Compound & Space group & Case & Theory & Remark & Workfunction [eV] \\
\hline
titanium vanadium oxide (TiVO4) & Pmma & (100) facet, 7.6 Å thin film & r2SCAN meta-GGA & - & 5.12 \\
Ti-Nb-Mo compound TiNb2Mo3 & Amm2 & (010) facet, 6.8 Å thin film & GGA-PBEsol & - & 4.73 \\
hafnium niobium telluride (Hf2NbTe2) & I4/mmm & atomically thin sheet, 3L & SCAN+rVV10 & - & 4.02 \\
FrHPo(010) & Amm2 & 9.4 Å thin film & r2SCAN meta-GGA & doubtful & 3.21 \\
Pd6Cu2Ge & C2/m & (100) surface, 8.0 Å film & optB86b-vdW & - & 4.83 \\
V-Pt compound V2Pt & Fmmm & (001) facet, 5.9 Å thin film & r2SCAN meta-GGA & doubtful & 4.91 \\
Hf-Nb-Ru compound Hf5NbRu4 & P4/mmm & (110) facet, 9.1 Å thin film & HSE06 hybrid DFT & - & 4.30 \\
TiAuZn2 & - & (110) film, about 9 Å thick, with Mg for the outermost Zn & r2SCAN meta-GGA & - & 4.12 \\
strontium manganese antimonide (SrMnSb2) & P4/nmm & (100) facet, 6.5 Å thin film & HSE06 hybrid DFT & not the ground state; doubtful & 3.54 \\
Pt-Al compound PtAl2 & - & film, in (311) orientation,, ca. 7 Å thick & HSE06 hybrid DFT & - & 4.49 \\
Mg-Au compound Mg2Au9 & C2/m & (001) facet, 12.4 Å thin film & r2SCAN meta-GGA & - & 4.77 \\
palladium copper germanide (Pd8CuGe2) & Immm & (001) facet, 11.5 Å thin film & GGA-PBEsol & - & 5.03 \\
hafnium tungsten titanium oxide (HfW2TiO8) & Imm2 & (100) facet, 10.1 Å thin film & GGA-PBEsol & - & 4.19 \\
ZrCr6Ge6 & P6/mmm & (10-11) surface, 11.5 Å film & r2SCAN meta-GGA & - & 4.64 \\
Ir-Pt-Ga compound Ir3PtGa4 & P4/mmm & (110) facet, 8.2 Å thin film & HSE06 hybrid DFT & - & 5.01 \\
Pd2AuCu2 & - & (001) film, about 9 Å thick ({110} on the underlying tetragonal axes) & HSEsol & - & 4.76 \\